{"compound": "otherwise bare InP(001)-(2×4) with surface heterodimers", "system": "reaction C(CH3)3* → H* + CH2C(CH3)2(g) (β-hydride elimination; the group's β H atom goes to a surface P atom that is bonded to its site) at the two atoms of one dimer (In-C(CH3)3 and bare P), 2.77 nm² slab cell", "method": "r2SCAN+rVV10", "Bader charge of the reacting In atom at the transition state [e]": 0.56, "Bader charge of the reacting P atom at the transition state [e]": -0.61, "Bader charge of the reacting H atom at the transition state [e]": -0.06}
{"compound": "otherwise unpassivated InN(11-20) surface", "system": "reaction H2O(g) + H* → OH* + H2(g) (exchange with a surface group; the molecule's H atom bonds to the surface group's H atom, and the rest of the molecule stays on the surface) at a surface In atom, 1.40 nm² slab cell", "method": "r2SCAN+rVV10", "remark": "the saddle covers only part of the step", "Bader charge of the reacting In atom at the transition state [e]": 1.54, "Bader charge of the reacting O atom at the transition state [e]": -1.25}